{"compound": "pristine MgO(100) surface", "system": "reaction MgCl2(PMe3)* + 2 H* (on O) → Mg vacancy holding 2 H + MgCl2(PMe3)(g) at a top Mg atom (originally bonded to 5 O), 1.41 nm² cell", "method": "rev-vdW-DF2//r2SCAN+rVV10", "remark": "not checked against measurements; a state may be metastable", "desorption energy of the etch product [eV]": 2.70}
{"compound": "HfF4(100) facet", "system": "reaction Hf(C2H5)3* + F* → Hf vacancy + HfF(C2H5)3(g) at a top Hf atom (originally bonded to 6 F), 1.52 nm² cell", "method": "HSE06-D3(BJ)//r2SCAN+rVV10", "remark": "not checked against measurements", "desorption energy of the etch product [eV]": 2.61}
{"compound": "δ-ZnCl2(100) surface", "system": "reaction Zn(PMe3)2* + 2 Cl* → Zn vacancy + ZnCl2(PMe3)2(g) at a top Zn atom (originally bonded to 4 Cl), 1.82 nm² cell", "method": "ωB97M-V//r2SCAN+rVV10", "remark": "not checked against measurements; a state may be metastable", "desorption energy of the etch product [eV]": 2.38}
{"compound": "amorphous HfO2 with an unpassivated surface", "system": "reaction Hf(HCOO)4* + 4 H* (on O) → Hf vacancy holding 4 H + Hf(HCOO)4(g) at a top Hf atom (originally bonded to 5 O), 1.19 nm² cell", "method": "ωB97M-V//r2SCAN+rVV10", "remark": "not checked against measurements; a state may be metastable; one patch of a glass that a learned potential made", "desorption energy of the etch product [eV]": 3.65}